Computed values

Formula & Space group & System & Functional & Result \\
\hline
In4Sb3P & P-43m & - & r²SCAN & bulk modulus 48 GPa \\
MoW$_2$NbS$_5$Te$_3$ & Pm & -3% biaxial (001) strain at constant perpendicular cell length & r2SCAN+D3(BJ) & density of states within about 0.4 eV of the Fermi level 0.352 states/eV per atom; energy relative to the unstrained cell 23.96 meV/atom; mean in-plane stress, positive in tension -6.386 GPa \\